{"formula": "CaFeCl5", "sg": "C2/c", "xc": "r2SCAN", "remark": "not the ground state", "mean distance from the Fe site to its 6 nearest neighbours [Å]": 2.386}